Computed values

| crystal | space group | theory | volume [Å³/atom] |
|---|---|---|---|
| ordered Mg0.5Zn0.5S0.5Se0.5 | P3m1, trigonal | DFT (LDA) | 22.1 |